Simulation summary

Q: What does AM05 give for tetragonal ordered HgSe0.5S0.5 in P-4m2?
A: The ΔH_mix relative to HgSe (F-43m) and HgS (F-43m) is 5.900 meV per atom.